Computed values

## LaCsTe2 (R3m)
PBEsol results
zero-frequency electronic refractive index (directional average): 2.511